## Ba2Mg4GeSi3 (space group P-4m2)
r2SCAN results
⟨q$_{Bader}$⟩(Ba): 1.20 e
⟨q$_{Bader}$⟩(Mg): 1.50 e
⟨q$_{Bader}$⟩(Ge): -1.47 e
⟨q$_{Bader}$⟩(Si): -2.31 e

## Br$_{4}$Fr$_{2}$Tl (space group I4/mmm)
r²SCAN+rVV10 results
⟨q$_{Bader}$⟩(Fr): 0.87 e
⟨q$_{Bader}$⟩(Tl): 0.88 e
⟨q$_{Bader}$⟩(Br): -0.65 e

## CsSe$_{2}$Tl$_{3}$ (space group C2/m)
r²SCAN+rVV10 results
⟨q$_{Bader}$⟩(Cs): 0.77 e
⟨q$_{Bader}$⟩(Tl): 0.39 e
⟨q$_{Bader}$⟩(Se): -0.96 e

## Co$_{5}$LaSi$_{3}$ (space group Cmcm)
r2SCAN results
⟨q$_{Bader}$⟩(La): 1.58 e
⟨q$_{Bader}$⟩(Co): -0.32 e
⟨q$_{Bader}$⟩(Si): 0.01 e

## Ba$_{4}$PuS$_{6}$ (space group R$\bar{3}$c)
r²SCAN+rVV10 results
⟨q$_{Bader}$⟩(Ba): 1.48 e
⟨q$_{Bader}$⟩(Pu): 1.90 e
⟨q$_{Bader}$⟩(S): -1.30 e

## F$_{5}$SbV (space group C2/c)
r²SCAN+U results
⟨q$_{Bader}$⟩(V): 1.65 e
⟨q$_{Bader}$⟩(Sb): 2.27 e
⟨q$_{Bader}$⟩(F): -0.78 e

## CrNi$_{2}$Pd (space group P4/mmm)
r2SCAN results
⟨q$_{Bader}$⟩(Cr): 0.67 e
⟨q$_{Bader}$⟩(Ni): -0.21 e
⟨q$_{Bader}$⟩(Pd): -0.25 e

## BaGd2O4 (space group Fd-3m)
r2SCAN results
⟨q$_{Bader}$⟩(Ba): 1.53 e
⟨q$_{Bader}$⟩(Gd): 2.11 e
⟨q$_{Bader}$⟩(O): -1.43 e

## Ca$_{3}$Pd$_{4}$Sc (space group P4/mmm)
r2SCAN results
⟨q$_{Bader}$⟩(Ca): 1.33 e
⟨q$_{Bader}$⟩(Sc): 1.61 e
⟨q$_{Bader}$⟩(Pd): -1.40 e

## Fe$_{6}$SnY$_{12}$ (space group Im$\bar{3}$)
r2SCAN results
⟨q$_{Bader}$⟩(Y): 1.18 e
⟨q$_{Bader}$⟩(Fe): -1.82 e
⟨q$_{Bader}$⟩(Sn): -2.44 e

## Mg4Pd3 (space group R-3)
r2SCAN results
⟨q$_{Bader}$⟩(Mg): 1.54 e
⟨q$_{Bader}$⟩(Pd): -2.06 e

## H$_{4}$O$_{6}$Rb$_{2}$Te (space group C2/c)
r²SCAN+rVV10 results
⟨q$_{Bader}$⟩(Rb): 0.89 e
⟨q$_{Bader}$⟩(H): 0.62 e
⟨q$_{Bader}$⟩(Te): 3.40 e
⟨q$_{Bader}$⟩(O): -1.28 e